{"compound": "VSbRh6", "space_group": "P4/mmm", "method": "PET-OMAD-S (machine-learned potential)", "alloy formation enthalpy from the Pm3̄m parent compounds VRh₃ and SbRh₃ [meV atom⁻¹]": -3.837}